First-principles data

compound; symmetry; method; result
SrPdAsO6; P312; DFT (r2SCAN); "shear modulus 46.9 GPa; Young's modulus 124 GPa; Poisson ratio 0.32; density 5.09 g/cm³; hydrostatic bulk modulus 105 GPa; universal anisotropy index 1.2"
tetragonal La2MoO5; P4/m; r2SCAN+U; "electrons per atom (filled shells, O 2p) 4.8; band centre from the valence band top (filled shells, O 2p) -3.59 eV"
orthorhombic Ba2NiUS5; Cmc21; hybrid DFT (HSE06); calculated least direct gap 1.78 eV
cubic Ir3Sn7; Im-3m; DFT (r2SCAN); "shear modulus 74.1 GPa; Young's modulus 186 GPa; Poisson ratio 0.26; density 11.2 g/cm³; hydrostatic bulk modulus 129 GPa; universal anisotropy index 0.01"